Computed values

Calculations on gaseous InMe2Br (name: bromodimethylindium) with G0W0@ωB97X-D3(BJ)//ωB97X-D3(BJ) yield a vertical ionization energy from occupied level 1 (counted from the HOMO, degenerate levels as one) of 9.6 eV.
Calculations on a C atom (bonded to H and 2 C, and to Ta of the surface; C-C 1.49 Å, C-surface Ta 2.29 Å; one of 2 alike) of intact adsorbed benzene on distorted form of the adsorbate-free c-TaN(100) surface (areal coverage of 0.65 per square nanometer) with r2SCAN on r2SCAN+rVV10 geometries (remark: the thin slab distorts; the surface is metastable, as it has a lower form) yield a C Bader charge (ground state) of -0.24 e, a final-state Bader charge of C, including the core-hole charge of -1.16 e and a change in adsorbate Bader electron population from the ground state to the core-hole state (overestimates electron transfer) of 0.63.
With LDA on r2SCAN+rVV10 geometries, we obtain for a zero-bias MIM junction of FE Hf0.5Zr0.5O2(001) (Pca2_1) with Mo(110) on both sides (8 cation planes thick, ordered alloy, bcc Mo strained to fit the film, single domain, polarization counted from cubic fluorite, with Ge in place of all the outermost cations at its top interface, polarized toward the top interface) (remark: the same calculation in HSE06 missed its lab check; an interface reacted) an n-type SBH (polarization away from the interface) of 1.24 eV, an electron Schottky barrier height with polarization pointing toward the interface of 0.87 eV, a Schottky barrier for holes Φ_Bp (P away from the contact) of 2.72 eV and a hole Schottky barrier height with polarization pointing toward the interface of 3.08 eV.
With DFT-r2SCAN, we obtain for a Zn atom (bonded to 4 O; 3.95 Å from the defect) at an O vacancy with one H 3.9 Å away (charge -1; as H on metal; the missing O was bonded to 1 Ga and 3 Zn; the metals nearest to the vacant site are Zn at 1.5 Å, Zn at 1.6 Å, Zn at 1.8 Å, Zn at 2.0 Å and Zn at 3.3 Å) in non-crystalline Ga-Zn oxide of metal composition Ga:Zn = 1:2 (remark: such values missed their lab check; a learned potential made the glass; metals trap two of the electrons, and in HSE06 such forms are almost never as stable as charge +1) a ⁶⁷Zn NQCC (C_Q) of 23.1 MHz and an EFG asymmetry parameter η of 0.48.
Calculations on the aqueous cleavage of the Ti-O bond of Ti(OH)3-OTi(OH)3 (a cluster model of TiO2) by NH2OH (by its O) (3 further explicit waters, etchant at 1 mol/L, a path on which the metal first binds the new group) with LC-ωPBE-D3(BJ)/SMD//B3LYP-D4 (remark: this method missed its lab check; the change with temperature is unreliable; the metal has fewer neighbors than in many solids, so may react far more easily than its film; the metal may hold too few waters; ωB97M-V's barriers on metals are below measured ones; forms with a further bridge, which can be much lower, were left out) yield a log10 k (Eyring, per bond, k in s⁻¹, 80 °C, 1 M etchant) of 7.2.
With DFT-r2SCAN, we obtain for N on As's site next to interstitial H in zinc-blende GaAs (space group F-43m) (charge 0, C3v symmetry, atom: the defect's H, with 1 N as neighbours) an on-site force constant along the stiffest axis (all other atoms fixed) of 28.9 eV/Å², an on-site IFC (intermediate axis, other atoms fixed) of 3.31 eV/Å², a smallest eigenvalue of the on-site force-constant matrix with all other atoms held fixed of 3.31 eV/Å² and a harmonic zero-point energy difference (H minus D) of 83 meV.
With optB86b-vdW on r2SCAN geometries, we obtain for a Pd substitutional in Ta (space group P4_2/mnm) (most favorable crystallographically distinct site) (remark: not checked against measurements) a solution energy of Pd relative to bulk Pd of -0.88 eV.
Calculations on an O atom (bonded to C and Si; one of 3 alike) of intact adsorbed (3-aminopropyl)triethoxysilane on Ru(0001), with a full layer of H in fcc hollows (coverage 0.63 per nm²) with RPBE ΔSCF on r2SCAN+rVV10 geometries (remark: not checked against measurements; at best metastable, as a reacted form is lower; the hole is probably overscreened in this small cell) yield a core-level O 1s binding-energy shift (relative to O bonded to C and Si in gaseous APTES, after adding the adsorbate-free surface's work function) of 0.39 eV.
With DFT-r2SCAN, we obtain for O interstitial in amorphous In-Ga-Zn-O (In:Ga:Zn = 1:3:2) (at a site where it rests at charge 0 as a peroxide ion, with O bonded to Ga at 1.94 Å, Ga at 2.12 Å, and O bonded to Zn at 2.02 Å, Ga at 2.16 Å, Zn at 2.19 Å) (remark: a learned potential made the glass; not checked against measurements, and a related check on crystals missed; one site in one model) an E(0/2-) - E_VBM of 0.08 eV.
Calculations on Si2H6* → SiH3SiH2* + H* on Si-terminated C54-TiSi2(111) with 15.4 F/nm² preadsorbed (1.36 nm² of surface per periodic cell) with RPBE//rev-vdW-DF2 (remark: the surface itself rearranges; the layer rearranges into a lower form than its reference; it may split as it lands; the layer has a lower arrangement that the search missed; counts from the reactant's rearranged layer; the top may be too high, as its layer is in a higher form than the reactant's; may include a further rebuilding of the surface; the reactant is unbound in this method, so this means little) yield an activation energy from the adsorbed reactant of 2.26 eV.
With RPBE on r2SCAN+rVV10 geometries, we obtain for a RuAl/Hf0.5Zr0.5O2/RuAl capacitor (polar Pca2_1 (001) film, (110) electrodes, short-circuited) (8 cation layers, ordered alloy, CsCl-structure RuAl lattice-matched to the film, abrupt monodomain, P measured from cubic fluorite, top interface with an extra 1/2 H per outermost cation, polarization directed away from the top interface) (remark: the same calculation in HSE06 missed its lab check) an n-type SBH (polarization away from the interface) of 1.31 eV, an electron Schottky barrier height with polarization pointing toward the interface of 1.53 eV, a Schottky barrier for holes Φ_Bp (P away from the contact) of 2.85 eV and a hole Schottky barrier height with polarization pointing toward the interface of 2.63 eV.
With r2SCAN+rVV10, we obtain for InMe3 adsorbed on diamond(111), with one H on each top C atom (molecular adsorption, coverage 1.14 nm⁻²) (remark: not checked against measurements) an adsorption energy, negative when adsorption is favourable of -0.53 eV.